{"compound": "Na6LiAl3Ge2O12", "space_group": "P1, triclinic", "method": "DFT (r2SCAN)", "STH binding energy [eV]": 1.23, "separation between the STH level and the top of the valence band [eV]": 2.59}
{"compound": "calciotantite (CaTa4O11)", "method": "DFT (r2SCAN)", "STH binding energy [eV]": 0.75, "separation between the STH level and the top of the valence band [eV]": 2.11}
{"compound": "Cs3LiCuCl5", "space_group": "Pnma, orthorhombic", "method": "r²SCAN+rVV10", "STH binding energy [eV]": 0.64, "separation between the STH level and the top of the valence band [eV]": 1.42}
{"compound": "Sc2(CN2)3", "space_group": "R-3c", "method": "DFT (r2SCAN)", "STH binding energy [eV]": 0.42, "separation between the STH level and the top of the valence band [eV]": 1.06}